DFT results

(101) face of alpha-cristobalite SiO₂ carrying 4.9 hydroxyls per square nanometre as single silanols, C atom (in C6H15O3Si; bonded to 3 H and C; one of 3 alike) of the adsorbed product of the step O-H* + Si(OEt)4 → O-Si(OEt)3* + EtOH, adsorbed at an areal density of 0.61/nm²
functional: r2SCAN on r2SCAN+rVV10 geometries
remark: the product may have lower forms
Bader charge of C (ground state): 0.05 e
Bader charge of C (with the core hole, counting its charge): -1.09 e
adsorbate's gain of Bader electrons with the core hole (which overstates the charge transfer): 0.05